| Formula | System | Method | Result |
|---|---|---|---|
| Co(acac)2 adsorbed on Si-terminated CoSi2(111) | acac: acetylacetonate | rev-vdW-DF2 | d(Co_ads–Si_surf), shortest 2.44 angstrom; d(C_ads–Si_surf), shortest 2.02 angstrom; d(O_ads–Si_surf), shortest 1.73 angstrom; d(O_ads–Co_surf), shortest 2.06 angstrom; longest C–C bond in the adsorbed species 1.53 angstrom; largest Co-O bond length inside the adsorbate 1.99 angstrom |
| Co(Me-amd) adsorbed on Co/Si-terminated CoSi(100) | Me-amd: N,N'-dimethylacetamidinate | rev-vdW-DF2 | d(Co_ads–Si_surf), shortest 2.16 angstrom; shortest cobalt-cobalt bond from adsorbate to surface 2.53 angstrom; d(N_ads–Co_surf), shortest 1.99 angstrom; d(N_ads–Si_surf), shortest 1.87 angstrom; Co–N bond distance in the adsorbate 2.04 angstrom; largest C-N bond length inside the adsorbate 1.49 angstrom |